DFT results

Q: What does PBE0-D3(BJ)//ωB97X-D3(BJ) give for the gas-phase dissociative ionization e⁻ + GeCl3(OiPr) → GeCl3⁺ + OiPr + 2 e⁻ (remark: not checked against measurements)?
A: The thermochemical threshold at 0 K is 12.04 eV.

Q: What does r2SCAN give for the γ-line for a rigid shift of 1/2[011̄] on the (011) plane of TiSi₂ in No. 70 (interplanar spacing at the slip plane 2.08 Å, lattice parameters b < a < c) (remark: not checked against measurements)?
A: The unstable stacking energy, atoms relaxed only perpendicular to the fault plane is 2214 mJ/m², the fraction of the full slip at which the generalized stacking fault energy peaks, relaxed only along the normal is 0.31 and the peak restoring shear stress from the GSFE curve, normal-only relaxation is 21.60 GPa.